Computed values

With DFT (r2SCAN), we obtain for the Σ7 (321)[-111] symmetric tilt grain boundary in fluorite CoSi2 a min. Co-Co interatomic distance, d_min of 2.63 Å, a shortest cobalt-silicon distance of 2.20 Å and a min. Si-Si interatomic distance, d_min of 2.28 Å.